Simulation summary

Hf substituting for W adjacent to V_S in free-standing monolayer 2H-WS2
functional: DFT-HSE06
remark: such sites, shapes and spins missed their lab check
Bader charge of the Hf atom in charge state -1: 1.88 e
total spin magnetisation (q = -2): 0.0 Bohr magnetons
nearest-neighbour Hf–S distance in charge state -2: 2.49 Å
Bader charge of the Hf atom in charge state -2: 1.88 e